Calculated properties

Crystal	Symmetry	System	Method	Remark	Result
Pt2Pd3Ge2Sn3	P3m1	-	WC	doubtful: it includes the strain energy of another functional's geometry	formation energy per atom -0.1 eV/atom
tetragonal GaAl2As3	I-4m2	+2% biaxial (001) strain at constant perpendicular cell length	DFT (LDA)	-	calculated smallest valence-to-conduction band gap at the same k-point 0.576 eV
bcc platinum	-	-	TPSS	doubtful: it includes the strain energy of another functional's geometry	energy relative to the face-centred cubic (fcc) structure 98.59 meV atom⁻¹
orthorhombic B3PAs2	Imm2	+0.8% biaxial strain parallel to (100)	DFT (r2SCAN)	-	lowest optical phonon frequency at Γ (imaginary shown as negative) 190.3 cm-1
monoclinic Bi2CrMnO6	C2/c	-	DFT (r2SCAN)	-	maximum local spin moment 3.750 Bohr magnetons
tetragonal sodium thallide	P4/mmm	Pm-3m ordering	PET-MAD-S 1.6 (machine-learned potential)	doubtful	total energy with respect to the Fd-3m-ordered phase 22.55 meV atom⁻¹
tetragonal Cs2CaSnBr6	P4/mmm	-	HSE06@PBE	-	calculated bandgap 1.8 eV
rhombohedral Ti8C5	R-3m	-0.75% biaxial strain parallel to (0001)	GFN1-xTB (tight binding)	-	volume per atom 12 A^3/atom
trigonal CdZnSeTe	P3m1	-	GW (G₀W₀@PBE)	-	calculated bandgap 1.3 eV
tetragonal WSiC2	I-42d	-	DFT-PBEsol	-	electronic density of states near the Fermi level (within about 0.2 eV) 0.625 states/eV per atom
orthorhombic Au2GeS3	Imm2	-	DFT (LDA)	doubtful: it includes the strain energy of another functional's geometry	formation energy per atom -0.1 eV/atom
tetragonal HfNbO4	P-4m2	pressurized to 1.5 GPa	DFT-PBE	-	volume change -0.851 %
orthorhombic Nb3WSe8	Cmmm	pressurized to 6 GPa	DFT-PBEsol	-	volume per atom 21 A^3/atom
rhombohedral Na2Li2OS	R3m	-	HSE06@PBE	-	calculated bandgap 3.3 eV
trigonal Sc2InN3	P-3m1	-	AM05	-	calculated smallest valence-to-conduction band gap at the same k-point 2.053 eV
germanium(II) selenide	-	two-dimensional structure, uniaxial strain ε_xx = +0.75%, x ∥ shortest lattice vector	DFT-PBEsol	-	IP 4.3 eV
germanium(II) sulfide	-	two-dimensional structure	DFT-PBE	doubtful: it relaxed to a cell whose proportions differ from the given one's by over 8%	electron affinity (EA) 3.3 eV
FeCoNi2	F-43m	at 9 GPa	DFT-PBE	-	lattice parameter a 5.557 Å; mass per unit volume 8.986 g cm⁻³; nearest-neighbor distance averaged over all atoms 2.406 Å; shortest Co–X distance (X in the first shell) 2.406 Å; largest Co–ligand distance in the first coordination shell 2.406 Å; volume change -4.197 %
rhombohedral Sc5In2N7	R-3m	-	PET-OMat-S (machine-learned potential)	-	incompressibility 182 GPa
orthorhombic MnPtNi2	Cmmm	-	DFT (LDA)	not the ground state	magnetic moment 1.2 μB/atom
tetragonal CaRuO2Se	P4/mmm	pressurized to 15 GPa	DFT (r2SCAN)	-	electronic density of states near the Fermi level (within about 0.2 eV) 0.572 states/eV per atom
cubic Si4Ge3C	P-43m	+2% biaxial strain parallel to (111)	LDA+SOC	doubtful	electronic density of states near the Fermi level (within about 0.2 eV) 0.070 states/eV per atom
WMo2	P-3m1	+3.6% biaxial strain in the (0001) plane	r2SCAN+rVV10	-	electronic density of states near the Fermi level (within about 0.2 eV) 0.530 states/eV per atom; Fermi velocity averaged over the Fermi surface 7.326 10⁵ m/s; energy difference ΔE with respect to the unstrained lattice 58.49 meV atom⁻¹; average of the two in-plane principal stresses (tension taken as positive) 15.76 GPa
ordered WS1.5Se0.5	-	two-dimensional structure	DFT (r2SCAN)	-	calculated bandgap 2.0 eV